Q: What does r²SCAN give for SnPd2LaAs (space group P4/nmm, no. 129)?
A: The Vzz(La) is -3.34 ×10²¹ V/m², the lanthanum electric field gradient (EFG) asymmetry parameter is 0.00, the absolute value of eQV_zz/h at the lanthanum nucleus is 16.6 MHz, the highest nuclear quadrupole resonance frequency of lanthanum is 3.56 MHz, the Vzz(Sn) is 1.71 ×10²¹ V/m² and the tin electric field gradient (EFG) asymmetry parameter is 0.00.

Q: What does r²SCAN give for NiLaSb (space group I41md, no. 109)?
A: The absolute value of eQV_zz/h at the nickel nucleus is 26.3 MHz, the highest nuclear quadrupole resonance frequency of nickel is 13.2 MHz, the Vzz(Sb) is -2.04 ×10²¹ V/m², the antimony electric field gradient (EFG) asymmetry parameter is 0.47, the absolute value of eQV_zz/h at the antimony nucleus is 26.8 MHz and the highest nuclear quadrupole resonance frequency of antimony is 7.74 MHz.

Task: estimate the r2SCAN+U result for Eu2CuS2O14Te2 (space group P-1, no. 2).
Answer: distance to the convex hull 0.0 meV/atom, theoretical density 5.22 g cm⁻³ and heat of formation with spin-orbit effects included -1.917 eV/atom

Q: What does r²SCAN give for Rh6SiB3 (space group P21/m)?
A: The width of the energy range where the principal components of Re ε differ in sign is 0.00 eV and the ⟨ε2^inter⟩ (800–2500 nm) is 47.

Task: estimate the r²SCAN result for SrYB2O6 (space group C2/c, no. 15).
Answer: saturation magnetization 0.092 T and Fermi-level spin polarization -99 %

Task: estimate the r²SCAN result for In2CoSc3Y3 (space group P-62m, no. 189).
Answer: magnetization M 0.24 Bohr magnetons per atom

Task: estimate the r2SCAN+rVV10 result for NiCoTe2 (space group Ibam).
Answer: rigidity modulus 23.3 GPa, E 57.4 GPa, transverse contraction ratio 0.23, theoretical density 7.21 g cm⁻³, bulk modulus 33.9 GPa and universal anisotropy index A^U 0.68

Task: estimate the r2SCAN+rVV10 result for Na3PaGe2Se6 (space group C2/m).
Answer: splitting of the top two valence bands 0.38 eV

Q: What does r²SCAN give for MgHf2Rh2 (space group P4/mbm)?
A: The ρ × λ (worst axis) is 22.4 ×10⁻¹⁶ Ω m².

Task: estimate the r2SCAN+rVV10 result for CsSbO3 (space group R-3, no. 148).
Answer: splitting of the top two valence bands 0.00 eV

Q: What does r²SCAN give for RhAg4Zn5 (space group P4/mmm)?
A: The imaginary part of the interband dielectric function at 3 eV is 8.4 and the imaginary part of the interband dielectric function at 5 eV is 4.3.

Q: What does r²SCAN give for NiMg11Y (space group C2/m, no. 12)?
A: The imaginary part of the interband dielectric function at 3 eV is 7.9 and the imaginary part of the interband dielectric function at 5 eV is 1.8.